First-principles data

1. In2S3 in R3m, temperature: 300, bands: hse06, carriers: electrons, doping: 19: strained cells' stresses (r2SCAN) longitudinal modulus C_L as entered in AMSET 49 GPa
2. AgCd₂GaTe₄ in I4̄2m, temperature: 300, bands: hse06, carriers: electrons, doping: 19: strained cells' stresses (r2SCAN+rVV10) longitudinal modulus C_L as entered in AMSET 66 GPa
3. SnGeSe₂ in R3m, temperature: 300, bands: hse06, carriers: holes, doping: 19: strained cells' stresses (r2SCAN+rVV10) longitudinal modulus C_L as entered in AMSET 67 GPa
4. CuGa₃As₂Te₂ in P4̄m2: strained cells' stresses (r2SCAN+rVV10) longitudinal modulus C_L as entered in AMSET 113 GPa
5. CdZnSb₂ in Pca2₁, temperature: 600, bands: hse06, carriers: holes, doping: 19: strained cells' stresses (r2SCAN) longitudinal modulus C_L as entered in AMSET 80 GPa
6. CsRh₅S₈ in C2/m, temperature: 600, bands: hse06, carriers: holes, doping: 19: strained cells' stresses (r2SCAN) longitudinal modulus C_L as entered in AMSET 128 GPa
7. In3GaO6 in R3, temperature: 300, carriers: electrons, doping: 19: r²SCAN longitudinal modulus C_L as entered in AMSET 285 GPa
8. Ge5Te3SeS in R3m, temperature: 300, bands: hse06, carriers: electrons, doping: 19: strained cells' stresses (r2SCAN+rVV10) longitudinal modulus C_L as entered in AMSET 75 GPa
9. FeInGa2 in P21/c, temperature: 300, bands: hse06, carriers: holes, doping: 19: strained cells' stresses (r2SCAN+rVV10) longitudinal modulus C_L as entered in AMSET 199 GPa
10. CdGe7Te8 in R3m, temperature: 600, bands: hse06, carriers: holes, doping: 19: strained cells' stresses (r2SCAN+rVV10) longitudinal modulus C_L as entered in AMSET 67 GPa
11. ZnSb2 in P21/c, temperature: 900, bands: hse06, carriers: electrons, doping: 19: strained cells' stresses (r2SCAN) longitudinal modulus C_L as entered in AMSET 77 GPa
12. CsYTe₂ in R3̄m, temperature: 900, bands: hse06, carriers: holes, doping: 19: strained cells' stresses (r2SCAN) longitudinal modulus C_L as entered in AMSET 52 GPa
13. Cu₂TiTe₃ in Pmmn, temperature: 600, bands: hse06, carriers: holes, doping: 19: strained cells' stresses (r2SCAN+rVV10) longitudinal modulus C_L as entered in AMSET 44 GPa
14. NaSn₃P₃ in Pmc2₁, temperature: 300, bands: hse06, carriers: holes, doping: 19: strained cells' stresses (r2SCAN) longitudinal modulus C_L as entered in AMSET 49 GPa
15. TiAuAl in F4̄3m, temperature: 300, bands: hse06, carriers: electrons, doping: 19: strained cells' stresses (r2SCAN) longitudinal modulus C_L as entered in AMSET 213 GPa
16. tetraarsenic trisulfide (As₄S₃) in R3m, temperature: 600, bands: hse06, carriers: holes, doping: 21: strained cells' stresses (r2SCAN+rVV10) longitudinal modulus C_L as entered in AMSET 24 GPa
17. schafarzikite-type zinc antimonite, temperature: 900, bands: hse06, carriers: electrons, doping: 19: strained cells' stresses (r2SCAN) longitudinal modulus C_L as entered in AMSET 78 GPa
18. Tl₂InGaTe₄ in I4̄2m, temperature: 600, bands: hse06, carriers: electrons, doping: 19: strained cells' stresses (r2SCAN+rVV10) longitudinal modulus C_L as entered in AMSET 49 GPa
19. pyrite platinum pernitride, temperature: 600, bands: hse06, carriers: electrons, doping: 21: strained cells' stresses (r2SCAN) longitudinal modulus C_L as entered in AMSET 594 GPa
20. KNaAl₂Sb₈ in Pmn2₁, temperature: 600, bands: hse06, carriers: electrons, doping: 19: strained cells' stresses (r2SCAN+rVV10) longitudinal modulus C_L as entered in AMSET 49 GPa
21. Bi4CuSnIr7Se11 in R3, temperature: 600, bands: hse06, carriers: electrons, doping: 19: strained cells' stresses (r2SCAN+rVV10) longitudinal modulus C_L as entered in AMSET 227 GPa
22. InGaTe₂ in Pm: strained cells' stresses (r2SCAN+rVV10) longitudinal modulus C_L as entered in AMSET 44 GPa
23. NaBaCdBi in F4̄3m, temperature: 300, bands: hse06, carriers: holes, doping: 19: strained cells' stresses (r2SCAN+rVV10) longitudinal modulus C_L as entered in AMSET 41 GPa
24. BiInSi₂Te₆ in R3, temperature: 900, bands: hse06, carriers: electrons, doping: 19: strained cells' stresses (r2SCAN+rVV10) longitudinal modulus C_L as entered in AMSET 44 GPa